First-principles data

chalcostibite copper antimony disulfide, +2.4% axial strain in the [100] direction | HSE06 hybrid DFT | longest S–neighbour distance in the first coordination sphere 2.432 Å | mean ε_trans -0.417 %
CsRb3Br8 (Cm) | HSE06 hybrid DFT | theoretical density 3.213 g/cc | average distance from each atom to its closest neighbor 2.948 Å | a 19.61 Å | b-axis lattice constant 6.592 Å | c 9.139 Å | angle between the a and c axes of the conventional cell 115.9 °